| Compound | Symmetry | Case | Theory | Result |
|---|---|---|---|---|
| PtIr2CuAl4 | P4mm | - | vdW-DF-C09 | density of states N(E) averaged over approximately EF ± 0.2 eV 0.290 states/eV per atom |
| V4NbB4 | I4/m | - | LDA | density of states N(E) averaged over approximately EF ± 0.2 eV 0.528 states/eV per atom |
| MgSn3S2Se2 | R-3m | - | PBEsol | density of states N(E) averaged over approximately EF ± 0.2 eV 0.052 states/eV per atom |
| Ga2B2N3Sb | R3m | - | vdW-DF2 | density of states N(E) averaged over approximately EF ± 0.2 eV 0.106 states/eV per atom |
| MgLuScIn | F-43m | - | PBEsol | density of states N(E) averaged over approximately EF ± 0.2 eV 0.753 states/eV per atom; mean magnitude of the group velocity on the Fermi surface 2.997 10⁵ m/s; G_VRH 31.53 GPa; Hill Young's modulus EH 81.09 GPa; c11 75.77 GPa; c12 56.80 GPa |
| HfW2VC4 | I4/mmm | - | LDA | density of states N(E) averaged over approximately EF ± 0.2 eV 0.498 states/eV per atom |
| FeNi2Te4 | C2/m | biaxially strained by +3% in the (001) plane | r2SCAN+rVV10 | density of states N(E) averaged over approximately EF ± 0.2 eV 0.712 states/eV per atom; strain energy 17.60 meV atom⁻¹; average in-plane normal stress (+ tensile, − compressive) 4.521 GPa |
| CuAuSn | R-3m | using the CuInSn cell parameters | GAM | density of states N(E) averaged over approximately EF ± 0.2 eV 0.412 states/eV per atom |
| NbWSiP | Imm2 | - | PBEsol | density of states N(E) averaged over approximately EF ± 0.2 eV 0.168 states/eV per atom; mean magnitude of the group velocity on the Fermi surface 3.757 10⁵ m/s; G_VRH 114.8 GPa; Hill Young's modulus EH 292.4 GPa; intraband plasma frequency ωp (isotropic average) 2.102 eV; ρ × λ (directional average) 58.43 10⁻¹⁶ Ω m² |
| ZrAl3-type Pd3In | I4/mmm | [001] axis strained uniaxially by -1% | HSE06 | density of states N(E) averaged over approximately EF ± 0.2 eV 0.127 states/eV per atom; strain energy 0.371 meV atom⁻¹; uniaxial stress (+ tensile, − compressive) -0.738 GPa |
| MgRh2NiC | P4/mmm | -2.4% (110) biaxial strain, out-of-plane dimension fixed | LDA | density of states N(E) averaged over approximately EF ± 0.2 eV 0.256 states/eV per atom; strain energy 23.55 meV atom⁻¹; average in-plane normal stress (+ tensile, − compressive) -13.90 GPa |
| LiPtIn2 | Fm-3m | - | GAM | density of states N(E) averaged over approximately EF ± 0.2 eV 0.233 states/eV per atom; mean magnitude of the group velocity on the Fermi surface 11.74 10⁵ m/s |
| Co3Al2Ge2 | Immm | - | SOGGA | density of states N(E) averaged over approximately EF ± 0.2 eV 0.477 states/eV per atom |
| HfNbSnC | P-3m1 | - | optB88-vdW | density of states N(E) averaged over approximately EF ± 0.2 eV 0.383 states/eV per atom |
| Sc2PBi | P63/mmc | +1.5% biaxial strain in the (11-20) plane | HISS | density of states N(E) averaged over approximately EF ± 0.2 eV 0.205 states/eV per atom; strain energy 5.098 meV atom⁻¹; average in-plane normal stress (+ tensile, − compressive) 2.343 GPa |
| W3Si4 | I4/mmm | shear strain of +1.12% between the [110] and [001] directions | optB88-vdW | density of states N(E) averaged over approximately EF ± 0.2 eV 0.180 states/eV per atom |
| PtTe | R-3m | under uniaxial strain of +2.4% in the [1-100] direction, other dimensions fixed | LDA (VWN) | density of states N(E) averaged over approximately EF ± 0.2 eV 0.474 states/eV per atom; mean magnitude of the group velocity on the Fermi surface 7.734 10⁵ m/s |
| TiNbZn6 | P4/mmm | - | optB86b-vdW | density of states N(E) averaged over approximately EF ± 0.2 eV 0.577 states/eV per atom |
| Mg2PtCu | I4/mmm | using the Mg2PtPd cell parameters | HSE12s | density of states N(E) averaged over approximately EF ± 0.2 eV 0.276 states/eV per atom; mean magnitude of the group velocity on the Fermi surface 11.67 10⁵ m/s |
| HfSnTe4 | P3m1 | - | r2SCAN+D3(BJ) | density of states N(E) averaged over approximately EF ± 0.2 eV 0.229 states/eV per atom |
| HfZrN2 | P-3m1 | - | LDA (VWN) | density of states N(E) averaged over approximately EF ± 0.2 eV 0.285 states/eV per atom |
| AlBiS2 | P2/c | - | r2SCAN | density of states N(E) averaged over approximately EF ± 0.2 eV 0.115 states/eV per atom |
| Ta2V5 | I4/mmm | - | r2SCAN+D3(BJ)-ATM | density of states N(E) averaged over approximately EF ± 0.2 eV 1.460 states/eV per atom |
| TiMoSe2Te2 | P-6m2 | - | rev-vdW-DF2 | density of states N(E) averaged over approximately EF ± 0.2 eV 0.496 states/eV per atom |